tetragonal intermetallic BaPtGa (P4/nmm, no. 129)
functional: MACE-MPA-0 (machine-learned potential)
mean atomic volume: 28.9 A^3/atom

tetragonal CaAuAlSi2 (calcium gold aluminum silicide) (I-4m2, no. 119)
functional: r²SCAN
electronic density of states near the Fermi level (within about 0.2 eV): 0.199 states/eV per atom

orthorhombic Sc2Co5NiB4 (scandium cobalt nickel boride) (Cmmm, no. 65)
functional: PBEsol
mean atomic volume: 10.0 A^3/atom

tetragonal ordered Hf0.25Zr0.75MoN (I4mm, no. 107)
functional: r²SCAN
mean atomic volume: 13.4 A^3/atom

monoclinic SnPtS3Se (C2/m, no. 12)
functional: PBEsol
remark: without LO-TO splitting
maximum zone-center phonon frequency (no LO-TO splitting): 328 cm-1

RbBe4As3 (P4/mmm)
functional: GW (G0W0 from HSE06)
calculated band-gap energy: 1.33 eV

rhombohedral CsAuBr6 (cesium gold bromide) (R-3, no. 148)
functional: LDA
remark: doubtful
average ε∞: 8.337
n_avg (long-wavelength limit, mean over directions): 2.887

tetragonal Ag4Pd4Ge (silver palladium germanide) (I4/mmm, no. 139), constrained to the Cu4Ag4Ge lattice
functional: r²SCAN
average nearest-neighbor distance: 2.725 Å
average of the 12 shortest interatomic distances from the Pd site: 2.761 Å

tetragonal Lu3O4Br (P4/mmm, no. 123)
functional: r²SCAN
formation energy from the elements: -3.44 eV/atom

GaSb3STe5 (R3m)
functional: r²SCAN
electronic density of states near the Fermi level (within about 0.2 eV): 0.111 states/eV per atom

RuRhPt2Al4 (P4mm)
functional: PBEsol
lowest zone-centre optic mode frequency (negative when imaginary): 74.03 cm-1

hexagonal ordered CuAl0.5Ga0.5O2 (P-6m2, no. 187), 2/2 SL
functional: PET-MAD-S 1.6 (machine-learned potential)
mean phonon thermal conductivity κph at a temperature of 300 K: 31.41 W/m·K
in-plane (⊥ c) lattice thermal conductivity at 300 K: 26.02 W/m·K
c-axis lattice thermal conductivity at 300 K: 42.17 W/m·K
average κL at 300 K (isotopically pure): 32.00 W/m·K